Cu3VS4(110)/RbLaO2(10-14) junction, coincidence cell 2
functional: r²SCAN+rVV10
ideal work of separation: 0.875 J m-2
shortest nearest-neighbor distance across the interface: 1.80 angstrom
dipole-induced potential shift at the interface: 3.09 eV

CrBr3(0001)/hexagonal MoS2(0001) stack
functional: r²SCAN+rVV10 with HSE06 band edges
valence-band edge of CrBr3 above that of MoS2: -1.77 eV
conduction-band edge of CrBr3 above that of MoS2: -0.219 eV

ScB2(10-11)/TaB2(10-11) junction
functional: r²SCAN+rVV10
ideal work of separation: 5.67 J m-2
shortest nearest-neighbor distance across the interface: 1.76 angstrom
junction contact potential: -0.699 eV

Lu(0001) contact to Rb2O(111)
functional: r²SCAN+rVV10 with HSE06 band edges
remark: this method failed a lab check: a barrier's change between two metals on one substrate
electron injection barrier: 2.02 eV
hole injection barrier: 0.722 eV

ThOS(001)/Ba2BiSbO6(01-12) junction
functional: r²SCAN+rVV10
shortest nearest-neighbor distance across the interface: 3.21 angstrom

Ta4AlC3(0001)/Sb2Se3(100) junction
functional: r²SCAN+rVV10
shortest nearest-neighbor distance across the interface: 2.52 angstrom
dipole-induced potential shift at the interface: -0.0564 eV

RbH(100)/monoclinic Ga2O3(100) junction
functional: r²SCAN+rVV10
ideal work of separation: 0.730 J m-2
shortest nearest-neighbor distance across the interface: 1.71 angstrom
dipole-induced potential shift at the interface: -2.53 eV

AlxGa1−xN (x = 0.4375)/AlxGa1−xN (x = 0.9375) heterostructure, strained to AlN (0001)
functional: HSE06 + SOC
conduction-band edge of Al0.9375Ga0.0625N above that of Al0.4375Ga0.5625N: 0.759 eV
calculated band gap Eg of Al0.4375Ga0.5625N: 4.26 eV
calculated band gap Eg of Al0.9375Ga0.0625N: 5.47 eV

C2/m BaBiO3(111) on P-4m2 InGaSb2(112) [zincblende (110)]
functional: r²SCAN+rVV10 with HSE06 band edges
valence-band edge of BaBiO3 above that of InGaSb2: -1.01 eV
conduction-band edge of BaBiO3 above that of InGaSb2: -0.536 eV

Au(110)/antimonene monolayer
functional: r²SCAN+rVV10 with HSE06 band edges
remark: this method failed a lab check: a barrier's change between two contacts, against spectra
electron injection barrier: 0.751 eV
hole injection barrier: 0.718 eV

ScF3(100)/WSe2(0001) stack, coincidence cell 2
functional: r²SCAN+rVV10 with HSE06 band edges
valence-band edge of ScF3 above that of WSe2: -6.86 eV
conduction-band edge of ScF3 above that of WSe2: 0.514 eV

R-3m Sb(0001) on P42/nmc HgI2(001)
functional: r²SCAN+rVV10
shortest nearest-neighbor distance across the interface: 3.75 angstrom
dipole-induced potential shift at the interface: -0.353 eV

tetragonal MoO2(001) contact to AgCd2GaS4(100)
functional: r²SCAN+rVV10 with HSE06 band edges
remark: this method failed a lab check: a barrier's change between two metals on one substrate
electron injection barrier: 0.248 eV
hole injection barrier: 1.98 eV

Y2GeO5(20-1)/Cu2ZnGeS4(110) stack
functional: r²SCAN+rVV10 with HSE06 band edges
valence-band edge of Y2GeO5 above that of Cu2ZnGeS4: -2.28 eV
conduction-band edge of Y2GeO5 above that of Cu2ZnGeS4: 1.92 eV

Cc Cu2GeS3(010) on F-43m InAs(110)
functional: r²SCAN+rVV10
ideal work of separation: 0.634 J m-2
shortest nearest-neighbor distance across the interface: 2.30 angstrom
dipole-induced potential shift at the interface: 0.885 eV

Mo3W/amorphous SiO2 interface
functional: r²SCAN with HSE06 band edges
remark: a learned potential made the glass; doubtful
hole injection barrier: 5.28 eV

Ga2Sr3O6 [I4/mmm, No. 139]
functional: DD-r²SCANH with spin-orbit coupling
DD-r²SCANH direct–fundamental gap difference Eg,dir − Eg: 0.68 eV

Fd-3m La2Hf2O7(110) on Pm-3m SrTiO3(110)
functional: r²SCAN+rVV10
ideal work of separation: 1.01 J m-2
shortest nearest-neighbor distance across the interface: 1.97 angstrom
dipole-induced potential shift at the interface: -0.574 eV

1L-WSeTe/1L-MoTeSe
functional: r²SCAN+rVV10 with HSE06 band edges
remark: this method failed a lab check: barrier for holes
valence-band edge of MoTeSe above that of WSeTe: -1.01 eV

As2Te3(100)/CaF2(111) stack
functional: r²SCAN+rVV10 with HSE06 band edges
valence-band edge of As2Te3 above that of CaF2: 4.78 eV
conduction-band edge of As2Te3 above that of CaF2: -4.05 eV

Zn0.625Mg0.375S0.9375Te0.0625/AlxGa1−xAs (x = 0.6875) heterostructure, strained to GaAs (110)
functional: HSE06 + SOC
valence-band edge of Zn0.625Mg0.375S0.9375Te0.0625 above that of Al0.6875Ga0.3125As: -1.15 eV
calculated band gap Eg of Zn0.625Mg0.375S0.9375Te0.0625: 2.84 eV
calculated band gap Eg of Al0.6875Ga0.3125As: 1.95 eV

Nb2Se(100) contact to Ag2GeO3(001)
functional: r²SCAN+rVV10 with HSE06 band edges
remark: this method failed a lab check: a barrier's change between two metals on one substrate
electron injection barrier: -0.136 eV
hole injection barrier: 1.37 eV

GaAs(100)/LaCuO2(01-12) stack
functional: r²SCAN+rVV10 with HSE06 band edges
valence-band edge of GaAs above that of LaCuO2: 1.83 eV
conduction-band edge of GaAs above that of LaCuO2: -0.679 eV

ScAlO3(100)/tetragonal HfO2(100) stack, coincidence cell 2
functional: r²SCAN+rVV10 with HSE06 band edges
valence-band edge of ScAlO3 above that of HfO2: -0.835 eV
conduction-band edge of ScAlO3 above that of HfO2: -0.603 eV